DFT results

MACE-MPA-0 (machine-learned potential) run on Ba2NiCuAs2 in P-6m2 finished: formation energy = -0.74 eV atom⁻¹
DFT (PBEsol) run on Ba5YC6 in C2/m finished: lattice constant a = 6.790 Å, b-axis length = 12.08 Å, c-axis lattice parameter = 6.992 Å, calculated density = 5.243 g/cc, mean NN distance = 2.582 Å, β (conventional cell) = 110.6 degrees
MACE-MPA-0 (machine-learned potential) run on CuGeF4 in C2/c, at 6 GPa finished: mean atomic volume = 12.5 Å³/atom
DFT (PBEsol) run on CuNb2Sb3 in P-4m2 finished: C33 = 246.1 GPa, C44 = 86.42 GPa, Poisson's ratio (Hill) = 0.247, polycrystalline P-wave velocity = 5.274 km s⁻¹, polycrystalline transverse sound velocity = 3.057 km s⁻¹, θ_D from the mean sound velocity = 376.5 K
r2SCAN meta-GGA run on Ti2Pt3 in Cmcm, lattice fixed to that of Ti2Ni3 finished: mean NN distance = 2.520 Å, mean bond length between the Pt site and its 12 nearest neighbours = 2.620 Å
DFT (PBEsol) run on MgAu2Ga in Fm-3m finished: Poisson's ratio (Hill) = 0.434
DFT (PBEsol) run on ordered Cd0.25Zn0.75Te in I-42m finished: lattice constant a = 6.177 Å, c-axis lattice parameter = 12.33 Å, calculated density = 5.783 g/cc, mean NN distance = 2.650 Å
DFT (PBEsol) run on AlSiTaO6 in P42nm finished: mean atomic volume = 9.5 Å³/atom
HSEsol run on MgVBr6 in R-3, +1.5% equibiaxial strain in (0001) finished: magnetic moment = 0.12 μB/atom
PET-OMat-S (machine-learned potential) run on Fe4Pt3Ni in C2/m finished: Voigt–Reuss–Hill shear modulus = 84.30 GPa, aggregate Young's modulus Y (VRH) = 217.7 GPa, Poisson's ratio (Hill) = 0.291, polycrystalline P-wave velocity = 4.599 km s⁻¹, polycrystalline transverse sound velocity = 2.497 km s⁻¹, θ_D from the mean sound velocity = 349.9 K
r2SCAN meta-GGA run on orthorhombic ZnGeN2 in Pna21, +2% uniaxial strain along [001] finished: average electron effective mass = 0.19 m_e
MACE-MPA-0 (machine-learned potential) run on CdPb4Se5 in I4/mmm, +1% equibiaxial strain in (110) finished: E_strain = 1.705 meV/atom, half-trace of the in-plane stress tensor (compression negative) = 0.912 GPa
HISS+SOC run on K2In3 in I4/mmm finished: mean atomic volume = 36.1 Å³/atom
PET-OMat-S+D3(BJ) (machine-learned potential) run on C4H8N10O8 in P-1 (remark: doubtful: it relaxed to a cell whose proportions differ from the given one's by over 8%) finished: lowest zone-center optical phonon frequency (negative if imaginary) = 66.49 cm⁻¹
DFT-LDA run on HfTa4C3N in Cm, uniaxial [100] strain of +1%, laterally clamped finished: near-Fermi-level density of states (DOS, window half-width ≈ 0.2 eV) = 0.435 states/eV per atom
DFT-LDA run on TaFeGa5 in P4/mmm, -2.25% equibiaxial strain in (001) finished: computed VBM–CBM gap = 0.00 eV